First-principles data

1. β-Si3N4(0001) with 6.0 NH2 and 6.0 NH per nm², then modified (added HCl: 2.7 per nm²), recoil ejection of NH4 from the surface, kick along the outward normal to the group NH4 as a whole, which has no covalent bonds to the surface and whose N lies 1.01 Å below the highest atom, 1.50 nm² cell at 0 K, one trajectory after a recoil of 5.961 eV: r2SCAN molecular dynamics sum of the sphere-projected local magnetic moments on the NH4 at 6.75 fs 0.00 Bohr magnetons, sum of the sphere-projected local magnetic moments on the NH4 at 13.7 fs 0.00 Bohr magnetons, sum of the sphere-projected local magnetic moments on the NH4 at 20.83 fs 0.00 Bohr magnetons, sum of the sphere-projected local magnetic moments on the NH4 at 28.29 fs 0.00 Bohr magnetons, sum of the sphere-projected local magnetic moments on the NH4 at 35.23 fs 0.00 Bohr magnetons